DFT results

r2SCAN run on AgCuHgSnTe4 (I-4) finished: calculated electronic gap between occupied and empty levels = 0.000 eV
LDA run on In2Ga3PSb4 (Cm), neutral V_In center (site 1 of 2), cell size N_atoms = 30 finished: calculated electronic gap between occupied and empty levels = 0.000 eV
SCAN+rVV10 run on Ga4Al4N7P (Pm), Pb_Al center (site 1 of 4), 1-in-8 replacement finished: calculated electronic gap between occupied and empty levels = 0.000 eV
r2SCAN run on NaCl-type CdS, vanadium on the cadmium site, V doping level: 3.7% finished: calculated electronic gap between occupied and empty levels = 0.000 eV
HSE06+D3(BJ) run on SnPtS2Te2 (Pm), neutral Sn_S center (next to 1 Pt and 2 Sn), cell size N_atoms = 24 finished: calculated electronic gap between occupied and empty levels = 0.000 eV
r2SCAN run on ZrRh3B (Pm-3m), Ti_Zr center, Ti doping level: 25% finished: calculated electronic gap between occupied and empty levels = 0.000 eV
BEEF-vdW run on CdHg2S3 (Cm), neutral Hg_Cd center, cell size N_atoms = 30 finished: calculated electronic gap between occupied and empty levels = 0.077 eV
HSE06 run on PbGe2F6 (C2/m), neutral F vacancy (site 1 of 2), 36-atom cell finished: calculated electronic gap between occupied and empty levels = 1.695 eV, total magnetization of the cell = 1 μB, maximum site-projected spin moment = 0.083 μB
PBEsol run on TaNbAs2 (Imm2), neutral V_As center (next to 2 Nb and 4 Ta), in-plane biaxial strain of -2.4%, (001)-oriented ({001} in the tetragonal setting), supercell size 36 atoms finished: calculated electronic gap between occupied and empty levels = 0.000 eV
r2SCAN+rVV10 run on HfV2O6 (C2/m), Sb_V center, 1-in-6 replacement finished: calculated electronic gap between occupied and empty levels = 0.262 eV
PBEsol run on Hg2SSe (P3m1), neutral V_Hg center (next to 3 S and 1 Se), cell size N_atoms = 36 finished: calculated electronic gap between occupied and empty levels = 0.000 eV
PBEsol run on CaB2GeO6 (R-3), Cr_Ge center, 1-in-4 replacement finished: calculated electronic gap between occupied and empty levels = 0.070 eV
DD-PBE0 run on ScAgV2O7 (C2), neutral v_O center (site 3 of 4), cell size N_atoms = 33 finished: calculated electronic gap between occupied and empty levels = 1.893 eV, total magnetization of the cell = 2 μB, maximum site-projected spin moment = 0.749 μB
r2SCAN+rVV10 run on Ga7NiSb8 (Fmm2), near configuration finished: calculated electronic gap between occupied and empty levels = 0.000 eV
HSE06 run on HfGeSe (P4/nmm), Br_Se center, 1-in-16 replacement finished: calculated electronic gap between occupied and empty levels = 0.000 eV
DD-RSH-CAM run on K3MnH5 (I4/mcm), neutral Mn interstitial, 36-atom cell (remark: not the ground state) finished: calculated electronic gap between occupied and empty levels = 1.949 eV, total magnetization of the cell = 21 μB, maximum site-projected spin moment = 3.957 μB
rVV10 run on γ-GaSe, Re_Ga center (site 2 of 2), Re doping level: 25% finished: calculated electronic gap between occupied and empty levels = 0.000 eV
PBEsol run on Sn2Si5 (C2/m), B substituting for Si (site 2 of 5), 1 in 30 finished: calculated electronic gap between occupied and empty levels = 0.000 eV
SOGGA run on stannite Cu2HgGeTe4 (I-42m), neutral Cu vacancy, 32-atom cell finished: calculated electronic gap between occupied and empty levels = 0.000 eV
HSE06 run on Sr3VN3 (Cmcm), neutral Sr vacancy (site 2 of 2), 28-atom cell finished: calculated electronic gap between occupied and empty levels = 0.631 eV, total magnetization of the cell = 2 μB, maximum site-projected spin moment = 0.567 μB
AM05 run on Ba4Al5 (P63/mmc), La substituting for Ba (10-fold site), 1 in 16 finished: calculated electronic gap between occupied and empty levels = 0.000 eV
r2SCAN+rVV10 run on In6PAs2Sb3 (P1) finished: calculated electronic gap between occupied and empty levels = 0.000 eV
HSE06 run on Rb2FeSe2O6 (R-3m), neutral O_i center, cell size N_atoms = 44 (remark: doubtful: the result may owe much to the strain of another method's geometry) finished: calculated electronic gap between occupied and empty levels = 0.182 eV
DD-PBE0 run on BaMgS2O8 (R-3), neutral V_Ba center, cell size N_atoms = 48 (remark: doubtful: the k-mesh, or the interpolation on it, may be too coarse) finished: calculated electronic gap between occupied and empty levels = 0.971 eV
HSE06 run on In3Al3PSb5 (P3m1), neutral Sb-on-In antisite (next to 4 Sb), 36-atom cell finished: calculated electronic gap between occupied and empty levels = 0.000 eV, total magnetization of the cell = 0.000 μB, maximum site-projected spin moment = 0.000 μB
GFN1-xTB (tight binding) run on Si5Ge4Sn (Cm), neutral V_Ge center (next to 1 Ge, 2 Si and 1 Sn), cell size N_atoms = 30 finished: calculated electronic gap between occupied and empty levels = 0.000 eV
r2SCAN+rVV10 run on Ge7C (Imm2) finished: calculated electronic gap between occupied and empty levels = 0.000 eV
HSE06 run on Mg3MnN3 (Cmcm), neutral V_Mn center, cell size N_atoms = 28 finished: calculated electronic gap between occupied and empty levels = 1.521 eV, total magnetization of the cell = 1 μB, maximum site-projected spin moment = 0.969 μB
PBEsol run on Sn2SiGe3 (P1), Bi_Ge center (site 3 of 6), 1-in-12 replacement finished: calculated electronic gap between occupied and empty levels = 0.000 eV
r2SCAN+rVV10 run on InGa3Se4 (Pmm2), Sb_Se center (site 2 of 4), 1-in-16 replacement finished: calculated electronic gap between occupied and empty levels = 0.000 eV
DD-r2SCANH run on Al5P3As2 (C2), neutral As vacancy, 30-atom cell finished: calculated electronic gap between occupied and empty levels = 1.014 eV, total magnetization of the cell = 1 μB, maximum site-projected spin moment = 0.065 μB
PBEsol run on Hg3Zn12S3As2Se10 (Cm), near configuration finished: calculated electronic gap between occupied and empty levels = 0.000 eV